When O<sub>3</sub>Pt<sub>2</sub>S<sub>3</sub>Si<sub>2</sub> (#8) is calculated with rSCAN (remark: doubtful: it includes the strain energy of another functional's geometry), the ΔH<sub>mix</sub> relative to PtSiS<sub>3</sub> (C2/m) and PtSiO<sub>3</sub> (C2/m) is 3.961 meV atom⁻¹.